DFT results

compound; symmetry; system; method; remark; top zone-centre optical mode [cm⁻¹]
Al3Co; Pm-3m, no. 221; uniaxial [111] strain of +1.5%; r²SCAN; without LO-TO splitting; 430
SnSi5C6; P3m1, no. 156; -; GFN1-xTB (tight binding); without LO-TO splitting; 881
WAsBr; -; 2D sheet, ε_biax = +2% in plane; BLYP; without LO-TO splitting; 236
ZnSiO3; Pnma, no. 62; -; PBEsol; without LO-TO splitting; 817